Simulation summary

Q: What does r²SCAN+D4 give for tetragonal KLi<sub>2</sub>PS<sub>4</sub> (No. 121)?
A: The hole mass (harmonic mean over directions) is 1.221 m_e.

Q: What does r2SCAN give for tetragonal K<sub>2</sub>HgTe<sub>2</sub> (No. 139)?
A: The hole mass (harmonic mean over directions) is 0.825 m_e and the median energy of the optical transitions is 4.726 eV.

Q: What does TASK give for Ba3HfZrSnO9 (No. 156) (remark: doubtful)?
A: The hole mass (harmonic mean over directions) is 1.259 m_e.

Q: What does mBEEF give for tetragonal AgCuCdSiTe<sub>4</sub> (No. 82)?
A: The hole mass (harmonic mean over directions) is 0.212 m_e.

Q: What does AM05 give for Ca3Hf2ZrN6 (C2/m)?
A: The hole mass (harmonic mean over directions) is 0.388 m_e.

Q: What does optB88-vdW give for monoclinic ZrTeSe<sub>4</sub> (No. 12)?
A: The hole mass (harmonic mean over directions) is 0.138 m_e.

Q: What does rVV10 give for triclinic SnC<sub>2</sub>N<sub>2</sub>Te<sub>2</sub> (No. 2)?
A: The hole mass (harmonic mean over directions) is 0.707 m_e, the shear modulus (Hill average) is 6.68 GPa, the Young's modulus (Hill average) is 17.62 GPa and the Poisson's ratio (Hill average) is 0.319.

Task: estimate the PBEsol result for monoclinic InAlS<sub>2</sub> (No. 5).
Answer: hole mass (harmonic mean over directions) 1.193 m_e, shear modulus (Hill average) 8.03 GPa, Young's modulus (Hill average) 18.39 GPa, Poisson's ratio (Hill average) 0.145, longitudinal speed of sound in a polycrystal 2.399 km/s and transverse speed of sound in a polycrystal 1.545 km/s

Task: estimate the PBEsol+SOC result for MgCu2SiTe4 (I-42m, #121).
Answer: hole mass (harmonic mean over directions) 0.138 m_e

Task: estimate the PBEsol result for trigonal Ga<sub>4</sub>Al<sub>2</sub>As<sub>3</sub>P<sub>3</sub> (No. 156).
Answer: hole mass (harmonic mean over directions) 0.226 m_e, shear modulus (Hill average) 45.00 GPa, Young's modulus (Hill average) 113.0 GPa, elastic constant C11 142.8 GPa and elastic constant C12 50.22 GPa

Q: What does TASK give for RbKSe (P4/nmm) (remark: doubtful)?
A: The hole mass (harmonic mean over directions) is 2.192 m_e.

Task: estimate the SCAN+rVV10 result for monoclinic BeZnPbTe<sub>3</sub> (No. 9).
Answer: hole mass (harmonic mean over directions) 0.499 m_e

Task: estimate the r2SCAN result for orthorhombic Cs<sub>2</sub>CdSe<sub>2</sub> (No. 72) (remark: doubtful).
Answer: hole mass (harmonic mean over directions) 1.652 m_e

Q: What does PBEsol give for tetragonal Cd<sub>2</sub>GeTe<sub>4</sub> (No. 82)?
A: The hole mass (harmonic mean over directions) is 0.137 m_e.

Q: What does r2SCAN give for ZnPtO3 (R3c)?
A: The hole mass (harmonic mean over directions) is 1.889 m_e and the highest zone-centre vibration of the computed cell is 639.3 cm⁻¹.

Q: What does PBEsol+D3(BJ) give for triclinic ZnCd<sub>3</sub>Sb<sub>8</sub> (No. 1)?
A: The hole mass (harmonic mean over directions) is 0.325 m_e.

Task: estimate the revTPSS result for trigonal SnBi<sub>4</sub>Se<sub>7</sub> (No. 164).
Answer: hole mass (harmonic mean over directions) 0.293 m_e

Q: What does HSE06 give for RbLiO (P4/nmm) (remark: doubtful)?
A: The hole mass (harmonic mean over directions) is 2.312 m_e.

Q: What does r²SCAN+rVV10 give for BiNbO4 (I41/a)?
A: The hole mass (harmonic mean over directions) is 1.234 m_e.

Q: What does rVV10 give for monoclinic Ga<sub>2</sub>S<sub>5</sub> (No. 12)?
A: The hole mass (harmonic mean over directions) is 0.973 m_e, the shear modulus (Hill average) is 14.65 GPa, the Young's modulus (Hill average) is 36.67 GPa, the highest zone-centre vibration of the computed cell is 389.8 cm⁻¹ and the Poisson's ratio (Hill average) is 0.252.

Q: What does PBEsol+SOC give for MgSnS2 (P3m1)?
A: The hole mass (harmonic mean over directions) is 0.721 m_e.

Task: estimate the r²SCAN+D3(BJ)-ATM result for monoclinic SrPdO<sub>3</sub> (No. 12).
Answer: hole mass (harmonic mean over directions) 2.245 m_e

Q: What does PBEsol give for rhombohedral Cd<sub>4</sub>ZnSSe<sub>4</sub> (No. 160)?
A: The hole mass (harmonic mean over directions) is 0.181 m_e.

Q: What does r²SCAN+D3(BJ) give for trigonal Ca<sub>2</sub>In<sub>2</sub>Se<sub>5</sub> (No. 164)?
A: The hole mass (harmonic mean over directions) is 0.552 m_e.

Q: What does AM05 give for rhombohedral MgZnTiSnO<sub>6</sub> (No. 146)?
A: The hole mass (harmonic mean over directions) is 1.492 m_e.

Task: estimate the r2SCAN result for rhombohedral Na<sub>2</sub>PbGeCl<sub>6</sub> (No. 146).
Answer: hole mass (harmonic mean over directions) 1.166 m_e

Task: estimate the mBJ result for rhombohedral CrAlCl<sub>6</sub> (No. 148) (remark: doubtful).
Answer: hole mass (harmonic mean over directions) 4.767 m_e

Task: estimate the LDA result for tetragonal rubidium zinc chloride (No. 139).
Answer: hole mass (harmonic mean over directions) 0.731 m_e, shear modulus (Hill average) 11.03 GPa, Young's modulus (Hill average) 29.44 GPa, elastic constant C11 51.05 GPa and elastic constant C12 14.01 GPa

Task: estimate the SG4 result for tetragonal CsRbLi<sub>2</sub>S<sub>2</sub> (No. 99).
Answer: hole mass (harmonic mean over directions) 1.074 m_e, shear modulus (Hill average) 14.82 GPa, Young's modulus (Hill average) 36.13 GPa, elastic constant C11 48.86 GPa and elastic constant C12 10.63 GPa

Task: estimate the r2SCAN result for LaY2Cu3O6 (C2/m) (remark: doubtful).
Answer: hole mass (harmonic mean over directions) 2.569 m_e

Task: estimate the r2SCAN result for monoclinic Cd<sub>2</sub>HfO<sub>4</sub> (No. 12).
Answer: hole mass (harmonic mean over directions) 1.690 m_e

Task: estimate the SCAN+rVV10 result for orthorhombic Cs<sub>2</sub>InP (No. 38).
Answer: hole mass (harmonic mean over directions) 1.629 m_e